{"compound": "H2* dissociation to 2 H* on PF3/Ir(111) at a coverage of 2.9 PF3/nm²", "system": "in-plane cell area 1.03 nm²", "method": "RPBE//rev-vdW-DF2", "remark": "not checked against measurements", "ΔE_rxn (species adsorbed separately) [eV]": -0.65}
{"compound": "HCOOH* dissociation to CHOH* and O* on the Ru(10-15) surface with 1.8 preadsorbed EtCp ligands per nm²", "system": "in-plane cell area 1.69 nm²", "method": "r²SCAN+rVV10//rev-vdW-DF2", "remark": "not checked against measurements; an adsorbed state may be short-lived", "ΔE_rxn (species adsorbed separately) [eV]": -0.85}
{"compound": "the reaction cyclo[CCHCHCHCH]* → cyclo[CCCHCHCH]* + H* on Rh(100)", "method": "optB88-vdW//rev-vdW-DF2", "remark": "not checked against measurements", "ΔE_rxn (species adsorbed separately) [eV]": 0.14}
{"compound": "the reaction AlH(N(CH3)2)2* → AlH(N(CH3)2)* + N(CH3)2* on Al/Cu-terminated θ-CuAl2(101)", "method": "RPBE//rev-vdW-DF2", "remark": "this method puts whole depositions too far uphill", "ΔE_rxn (species adsorbed separately) [eV]": -0.01}